Task: estimate the MACE-MPA-0 (machine-learned potential) result for tetragonal ZnCdO₂ (P4/mmm) (uniaxial strain ∥ [001]: +2.4%).
Answer: lowest zone-center optical phonon frequency (negative if imaginary) -151.8 cm⁻¹

Task: estimate the MACE-MPA-0 (machine-learned potential) result for hexagonal FeNi₅ (P-62m).
Answer: lowest zone-center optical phonon frequency (negative if imaginary) 144.2 cm⁻¹

Q: What does MACE-MPA-0 (machine-learned potential) give for hexagonal Zr₃CoPtNiAl₃ (P-6)?
A: The lowest zone-center optical phonon frequency (negative if imaginary) is 99.24 cm⁻¹.

Task: estimate the WC result for cubic TiAuGa (F-43m).
Answer: lowest zone-center optical phonon frequency (negative if imaginary) 181.9 cm⁻¹

Task: estimate the GGA-PBEsol result for tetragonal NbRuMo₂ (P4/mmm).
Answer: lowest zone-center optical phonon frequency (negative if imaginary) -46.10 cm⁻¹

Q: What does GGA-PBEsol give for tetragonal Nb₈Au (I4/mmm)?
A: The lowest zone-center optical phonon frequency (negative if imaginary) is 98.59 cm⁻¹.

Task: estimate the r²SCAN result for LuBO3 (Pmmn).
Answer: lowest zone-center optical phonon frequency (negative if imaginary) 102.8 cm⁻¹

Task: estimate the GGA-PBEsol result for GeMo3C3Sn (Amm2).
Answer: lowest zone-center optical phonon frequency (negative if imaginary) 63.84 cm⁻¹